Computed values

* GaPt<sub>4</sub>Ni<sub>3</sub>(112) (I4/mmm): DFT-LDA E<sub>surf</sub> 2.3 J/m²
* Ru<sub>2</sub>Mo(101) (C2/m): r2SCAN meta-GGA E<sub>surf</sub> 2.8 J/m²